Calculated properties

DFT-r2SCAN run on fcc Rh(111) with a thin Ta capping layer prepared by melt-quenching, layer of 26 atoms per nm², mean of 2 samples, 100 Å² surface cell (remark: a learned potential made the layer; the samples are probably one ordered structure) finished: mean Rh-Ta bond length between added atoms and the substrate = 2.85 Å